DFT results

Task: estimate the HSE06 hybrid DFT result for YLuHf4C3N3 (space group P2/m) (remark: doubtful: it includes the strain energy of another functional's geometry).
Answer: energy of mixing from Y2Hf4C3N3 and Lu2Hf4C3N3 in the P2/m structure 8.295 meV/atom